First-principles data

At the r2SCAN meta-GGA level, diffusion of the pair of substitutional S and a vacancy on Si sites along the coincidence interface of tetragonal MoSi2(110) with Ta-terminated WC-type TaN(0001) (domain-matched at 4:9 surface unit cells, 0.1° twist, TaN carrying strains of 2.8% and 2.5%) (remark: this method missed its lab check; an idealized interface) shows an energy change on moving the defect from bulk MoSi₂ to the boundary (negative if energetically favourable) of -2.10 eV.

At the r²SCAN on r²SCAN+rVV10 geometries level, an m-ZrO₂ (-111) slab in vacuum (P21/c, 6 cation layers) (adsorbate 2 H₂O on each face, 1 Sr on Zr site(s) and 1 O vacancy per 44 Å² surface cell, dopants centred in the film) (remark: not checked against measurements) shows an E_sol (from rock-salt SrO, releasing m-ZrO₂) of 1.464 eV per Sr.